crystal  method  remark  adatom jump rate per path on the terrace at 25 °C [s⁻¹]  adatom jump rate per path on the terrace at 100 °C [s⁻¹]  adatom jump rate per path on the terrace at 250 °C [s⁻¹]  adatom jump rate per path on the terrace at 400 °C [s⁻¹]
single Al adatom at a close-packed step on the Pt(100) surface  transition-state theory on r2SCAN+rVV10  this method missed its lab check on barriers; the program warned about an electronic state  6.3e-10  1.8e-05  2.1  1400
Ni monomer at an A step (square microfacet) on Ti(0001)  transition-state theory on PBEsol  the same calculation in r2SCAN+rVV10 missed its lab check on barriers; the program warned about an electronic state  4.4e+08  2.6e+09  1.9e+10  5.9e+10
a single Nb adatom at a close-packed step of Rh(100)  transition-state theory on RPBE with PBEsol's prefactor  the same calculation in r2SCAN+rVV10 missed its lab check on barriers  2.7e-06  0.011  140  27000